We ran optPBE-vdW on a P-for-Se substitution in MgPb₂S₂Se (#139) (site fraction 1/5) and found that its calculated widest gap near the Fermi level is 1.053 eV and its calculated gap between filled and empty levels is 0.000 eV.
When a Sb-for-In substitution in D019 Ni₃In (site fraction 1/6) is calculated with DFT (PBEsol), the density of states within about 0.4 eV of the Fermi level is 1.192 states/eV per atom and the largest spin moment on one atom is 0.000 μB.
We ran HSE06 hybrid DFT on a (010)-oriented surface of La₂PtCuGe₄ (#38) (slab thickness = 4.3 Å) and found that its work function is 3.53 eV.
We ran r2SCAN meta-GGA on Zr₂TiIr₂RhIn₃ (#38) and found that its mean distance from Ti to its 13 nearest neighbours is 3.001 Å.
We ran HSE06 hybrid DFT on a Si-for-Al substitution (site 2 of 2) in Ga₃Al₂P₂As₃ (#8) (site fraction 1/6) and found that its calculated widest gap near the Fermi level is 2.009 eV and its calculated gap between filled and empty levels is 0.000 eV.
When neutral H at an interstitial site in SrIn₆Ga₂ (#123) (36-atom cell, chemical potentials of the pure elements) is calculated with HSE06 hybrid DFT (remark: doubtful: it includes the strain energy of another functional's geometry), the defect formation energy is 0.77 eV.
When Y2AuZn5 (P21/m) is calculated with r2SCAN meta-GGA, the lattice constant a is 4.197 Å, the lattice constant b is 8.931 Å and the lattice constant c is 8.285 Å.
When N substituting for O (next to 2 Al, 1 Mg and 1 Zn) in MgZnAl4O8 (R3m) (1 in 16) is calculated with r2SCAN meta-GGA, the lattice constant a is 5.715 Å, the lattice constant c is 14.16 Å, the mean distance from the doped site to its 4 nearest neighbours is 1.936 Å and the change in volume per atom is 0.579 %.
When a (110)-oriented surface of Zr₂CrZn (#123) (slab thickness = 6.9 Å) is calculated with BEEF-vdW (remark: doubtful: it includes the strain energy of another functional's geometry), the surface energy is 1.80 J/m2.
We ran HSE06 hybrid DFT on LaAlNb2O8 (P2) and found that its mean distance from Nb to its 4 nearest neighbours is 1.916 Å.
We ran DFT-LDA on an In-for-Hg substitution in MnHgTe₂ (#166) (site fraction 1/7) (remark: doubtful: it includes the strain energy of another functional's geometry) and found that its substitution energy is -0.29 eV.
When a Sb-for-Te substitution in ZnGaAlSe₃Te (#1) (site fraction 1/5) is calculated with DD-r2SCANH, the calculated widest gap near the Fermi level is 1.627 eV, the calculated gap between filled and empty levels is 1.627 eV, the net spin moment of the cell is 1 μB and the largest spin moment on one atom is 0.357 μB.
We ran MVS on a (110) film of B4CO4 (about 12 Å thick (on the ordered crystal's own axes), with Se for the outermost O) and found that its electron affinity is 3.68 eV.
When a Si-for-P substitution in Ag₃PSe₄ (#218) (site fraction 1/4) is calculated with optB88-vdW (remark: doubtful: it includes the strain energy of another functional's geometry), the substitution energy is -1.22 eV.
When a (112̄0)-oriented surface of delafossite ScAgO₂ (slab thickness = 8.0 Å) is calculated with DFT-LDA (remark: doubtful: it includes the strain energy of another functional's geometry), the surface energy is 1.25 J/m2.
We ran r2SCAN meta-GGA on Ni substituting for Co (site 1 of 3) in IrCo5Al6 (C2/m) (1 in 15) (remark: doubtful: the cells may be in different spin or electronic states, so their differences needn't come from the stated change) and found that its density of states within about 0.4 eV of the Fermi level is 0.267 states/eV per atom.
We ran HISS on a (100)-oriented slab of Pt₂ZnGa₂ (thickness: approx. 14 Å, indexing: ordered cell) and found that its calculated band gap is 0.00 eV.
We ran DFT (PBEsol) on Ga substituting for Mo (site 2 of 2) in Zn3Mo2O9 (P21/m) (1 in 4) and found that its net spin moment of the cell is 2.977 μB and its largest spin moment on one atom is 0.570 μB.
We ran r2SCAN meta-GGA on a (110)-oriented surface of Ti₄Co₅Ag (#123) (slab thickness = 6.3 Å) and found that its mean distance to the nearest neighbour is 2.425 Å, its distance between the film's outermost nuclei is 4.307 Å and its shortest distance between two atoms is 2.263 Å.
When AlAs (F-43m) is measured, the ionisation energy is 6 eV. We ran HSE06@PBE on a (112̄0)-oriented surface of wurtzite AlAs (#186) (slab thickness = 6.0 Å) and found that its ionization energy is 5.90 eV.
We ran EAM (force field) on Pd₃Au₂Mg (#65) (remark: doubtful: it relaxed to a cell whose proportions differ from the given one's by over 8%) and found that its volume is 16.4 Å³/atom.
When a (100)-oriented surface of InAl₅As₆ (#5) (slab thickness = 18.3 Å) is calculated with r2SCAN meta-GGA, the mean distance to the nearest neighbour is 2.458 Å, the distance between the film's outermost nuclei is 16.98 Å and the shortest distance between two atoms is 2.418 Å.
When a Ga-for-Sn substitution in Cd₃SnSe₄ (#121) (site fraction 1/4) is calculated with r2SCAN meta-GGA, the substitution energy is -0.27 eV.
We ran HSE06 hybrid DFT on a (010)-oriented surface of TiCu₃O₄ (#8) (slab thickness = 4.4 Å) and found that its density of states within about 0.2 eV of the Fermi level is 0.268 states/eV per atom.
We ran HSE06 hybrid DFT on a (100)-oriented slab of ScAgGa (approximately 9 Å in thickness, {11-20}-oriented in the parent hexagonal frame, gold in place of the outermost silver) and found that its work function is 4.50 eV.
We ran DFT (PBEsol) on Ta2MoAlN2 (P21/m) and found that its density of states within about 0.4 eV of the Fermi level is 0.373 states/eV per atom.
We ran HSE06 hybrid DFT on neutral N at an interstitial site in TaMo (#99) (24-atom simulation cell) and found that its density of states within about 0.4 eV of the Fermi level is 0.443 states/eV per atom.
When a neutral missing S atom (site 1 of 4) in Cd₄HgS₄Se (#8) (30-atom cell, chemical potentials of the pure elements) is calculated with DFT (PBEsol), the defect formation energy is 2.69 eV.
We ran r2SCAN meta-GGA on Ge substituting for Si in SrPdAuSi2 (I-4m2) (1 in 10) and found that its lattice constant a is 4.391 Å, its lattice constant c is 9.995 Å, its mean distance from the doped site to its 5 nearest neighbours is 2.633 Å and its change in volume per atom is 0.861 %.
We ran DFT (PBEsol) on In₂Al₄AsPSb₄ (#8) and found that its energy of formation is -0.12 eV/atom.
When a (100)-oriented surface of Na₂HgSe₂ (#139) (slab thickness = 10.6 Å) is calculated with DFT (PBEsol), the surface energy is 0.39 J/m2.
When a neutral Ti-on-Mo antisite (site 4 of 4) in TiNbMo6 (Amm2) (32-atom cell, from the pure elements) is calculated with r2SCAN meta-GGA, the defect formation energy is 0.01 eV.